Computed values

| crystal | space group | system | method | remark | result |
|---|---|---|---|---|---|
| hcp Rh | P63/mmc | - | DFT (LDA) | without LO-TO splitting | highest zone-center phonon frequency 261 cm⁻¹ |
| lutetium nickel silicide (LuNi2Si2) | I4/mmm | - | rSCAN | - | theoretical band gap 0.00 eV |
| CaSc2Sn2 | P4mm | at 8 GPa | DFT-PBEsol | - | lattice constant a 4.404 Å; lattice constant c 7.085 Å; density 4.439 g/cm³; mean distance to the nearest neighbour 2.809 Å; shortest distance from Sn to its first shell of neighbours 2.765 Å; longest distance from Sn to its first shell of neighbours 2.921 Å |
| ordered Sc0.5In0.5N | R-3m | +3% biaxial strain in the (10-10) plane, other dimensions held | PET-OMAD-S+D3(BJ) (machine-learned potential) | - | lowest optical phonon at the zone centre (negative if imaginary) 114.7 cm⁻¹ |
| magnesium zinc oxide (MgZn5O6) | P3m1 | +2% uniaxial strain along [1-100], other dimensions held | DFT-r2SCAN | - | energy relative to the unstrained cell 2.832 meV/atom; uniaxial stress, positive in tension 4.071 GPa |
| nevskite (BiSe) | P-3m1 | -0.5% biaxial strain in the (0001) plane | PBE+D3(BJ) | - | energy relative to the unstrained cell 0.368 meV/atom; mean in-plane stress, positive in tension -0.394 GPa |
| calcium manganese oxide (CaMn5O8) | C2 | - | PBE+U | - | formation energy -2.23 eV per atom |
| Ni3Si5Bi | P3m1 | - | DFT-PBEsol | - | formation energy -0.32 eV per atom |